Simulation summary

RuO adsorbed on Ru(0001) precovered with 15.7 Si per nm², 1.02 nm² cell / optB88-vdW//rev-vdW-DF2 (remark: the same calculation in rev-vdW-DF2 missed its lab check on clean surfaces; the layer is metastable) / formation energy referenced to solid Ru and gas-phase H2O and H2 -0.25 eV / change in adsorption energy relative to the clean surface (positive = weaker binding) -1.33 eV